First-principles data

orthorhombic silicon carbodiimide nitride (space group Aea2), Sc-on-Si substitution by DD-RSH-CAM => shortest Sc–N separation, defect charge -2 2.10 Å, off-center distance of the Sc dopant, charge state -2 0.50 Å